DFT results

compound & case & theory & remark & result \\
\hline
isolated neutral Mg–Ge atom pair & most stable electronic state found, E = 0 for the dissociated atoms & scalar-relativistic r2SCAN & not checked against measurements & energy relative to the separated atoms at R = 1.8 Å 2.510 eV; energy relative to the separated atoms at R = 2 Å 0.275 eV; energy relative to the separated atoms at R = 2.2 Å -0.792 eV; energy relative to the separated atoms at R = 2.4 Å -1.205 eV \\
isolated neutral Mn–Fe atom pair & most stable electronic state found, E = 0 for the dissociated atoms & scalar-relativistic PBE0 & not checked against measurements & energy relative to the separated atoms at R = 0.5 Å 1088.0 eV; energy relative to the separated atoms at R = 0.6 Å 547.8 eV; energy relative to the separated atoms at R = 0.7 Å 293.9 eV; energy relative to the separated atoms at R = 0.8 Å 166.6 eV; energy relative to the separated atoms at R = 0.9 Å 96.16 eV; energy relative to the separated atoms at R = 1 Å 55.34 eV \\
isolated neutral He–Ba atom pair & most stable electronic state found, E = 0 for the dissociated atoms & scalar-relativistic ωB97M-V & not checked against measurements & energy relative to the separated atoms at R = 1.4 Å 8.776 eV; energy relative to the separated atoms at R = 1.5 Å 6.336 eV; energy relative to the separated atoms at R = 1.6 Å 4.559 eV; energy relative to the separated atoms at R = 1.8 Å 2.364 eV; energy relative to the separated atoms at R = 2 Å 1.270 eV; energy relative to the separated atoms at R = 2.2 Å 0.740 eV \\
isolated neutral O–Cd atom pair & most stable electronic state found, E = 0 for the dissociated atoms & scalar-relativistic ωB97M-V & not checked against measurements & energy relative to the separated atoms at R = 1.8 Å -0.584 eV; energy relative to the separated atoms at R = 2 Å -1.033 eV \\
isolated neutral Ga–Lu atom pair & most stable electronic state found, E = 0 for the dissociated atoms & scalar-relativistic Hartree-Fock & not checked against measurements & energy relative to the separated atoms at R = 0.35 Å 7761.0 eV; energy relative to the separated atoms at R = 0.4 Å 5216.2 eV; energy relative to the separated atoms at R = 0.45 Å 3641.2 eV; energy relative to the separated atoms at R = 0.5 Å 2612.1 eV; energy relative to the separated atoms at R = 0.6 Å 1403.1 eV; energy relative to the separated atoms at R = 0.7 Å 765.0 eV \\
an isolated pair of neutral Cl and Cd atoms & lowest electronic state found, relative to the separate atoms & scalar-relativistic PBE0 & not checked against measurements; the basis may hold a barely bound electron too tightly & energy relative to the separated atoms at R = 0.45 Å 1997.2 eV \\
isolated neutral Fe–W atom pair & most stable electronic state found, E = 0 for the dissociated atoms & scalar-relativistic ωB97M-V & not checked against measurements; lacks spin-orbit coupling, which matters here & energy relative to the separated atoms at R = 1.6 Å 3.249 eV; energy relative to the separated atoms at R = 1.8 Å 0.318 eV; energy relative to the separated atoms at R = 2 Å -0.751 eV \\
isolated neutral P–Co atom pair & most stable electronic state found, E = 0 for the dissociated atoms & scalar-relativistic CCSD(T) & not checked against measurements; less sure, as one determinant describes the pair poorly & energy relative to the separated atoms at R = 1.8 Å -1.018 eV \\
isolated neutral Cs–Pt atom pair & most stable electronic state found, E = 0 for the dissociated atoms & scalar-relativistic ωB97M-V & not checked against measurements & energy relative to the separated atoms at R = 0.9 Å 550.3 eV; energy relative to the separated atoms at R = 1 Å 345.6 eV; energy relative to the separated atoms at R = 1.1 Å 217.7 eV \\
an isolated pair of neutral He and Ir atoms & lowest electronic state found, relative to the separate atoms & scalar-relativistic CCSD(T) & not checked against measurements & energy relative to the separated atoms at R = 0.35 Å 693.5 eV; energy relative to the separated atoms at R = 0.4 Å 488.6 eV; energy relative to the separated atoms at R = 0.45 Å 350.3 eV; energy relative to the separated atoms at R = 0.5 Å 254.8 eV \\
an isolated pair of neutral B and Y atoms & lowest electronic state found, relative to the separate atoms & scalar-relativistic LDA & not checked against measurements & energy relative to the separated atoms at R = 0.9 Å 59.53 eV; energy relative to the separated atoms at R = 1 Å 35.43 eV; energy relative to the separated atoms at R = 1.1 Å 20.84 eV; energy relative to the separated atoms at R = 1.2 Å 12.15 eV; energy relative to the separated atoms at R = 1.3 Å 6.926 eV; energy relative to the separated atoms at R = 1.4 Å 3.607 eV \\
an isolated pair of neutral Mn and I atoms & lowest electronic state found, relative to the separate atoms & scalar-relativistic Hartree-Fock & not checked against measurements & energy relative to the separated atoms at R = 0.3 Å 8330.1 eV; energy relative to the separated atoms at R = 0.35 Å 5637.2 eV; energy relative to the separated atoms at R = 0.4 Å 3963.5 eV; energy relative to the separated atoms at R = 0.45 Å 2867.3 eV; energy relative to the separated atoms at R = 0.5 Å 2076.6 eV; energy relative to the separated atoms at R = 0.6 Å 1122.8 eV \\
isolated neutral B–Br atom pair & most stable electronic state found, E = 0 for the dissociated atoms & scalar-relativistic CCSD(T) & not checked against measurements & energy relative to the separated atoms at R = 0.9 Å 58.07 eV; energy relative to the separated atoms at R = 1 Å 35.40 eV; energy relative to the separated atoms at R = 1.1 Å 20.35 eV; energy relative to the separated atoms at R = 1.2 Å 10.56 eV; energy relative to the separated atoms at R = 1.3 Å 4.321 eV; energy relative to the separated atoms at R = 1.4 Å 0.425 eV \\
isolated neutral P–Ba atom pair & most stable electronic state found, E = 0 for the dissociated atoms & scalar-relativistic MP2 & not checked against measurements & energy relative to the separated atoms at R = 1.8 Å 5.870 eV; energy relative to the separated atoms at R = 2 Å 1.526 eV; energy relative to the separated atoms at R = 2.2 Å -0.493 eV; energy relative to the separated atoms at R = 2.4 Å -1.276 eV \\
isolated neutral F–Ba atom pair & most stable electronic state found, E = 0 for the dissociated atoms & scalar-relativistic r2SCAN & not checked against measurements & energy relative to the separated atoms at R = 1.1 Å 42.16 eV; energy relative to the separated atoms at R = 1.2 Å 23.95 eV; energy relative to the separated atoms at R = 1.3 Å 12.85 eV; energy relative to the separated atoms at R = 1.4 Å 5.881 eV; energy relative to the separated atoms at R = 1.5 Å 1.352 eV; energy relative to the separated atoms at R = 1.6 Å -1.658 eV \\
isolated neutral Y–Ba atom pair & most stable electronic state found, E = 0 for the dissociated atoms & scalar-relativistic MP2 & not checked against measurements & energy relative to the separated atoms at R = 1.4 Å 65.17 eV; energy relative to the separated atoms at R = 1.5 Å 45.53 eV; energy relative to the separated atoms at R = 1.6 Å 31.93 eV; energy relative to the separated atoms at R = 1.8 Å 15.49 eV; energy relative to the separated atoms at R = 2 Å 7.579 eV; energy relative to the separated atoms at R = 2.6 Å 1.384 eV \\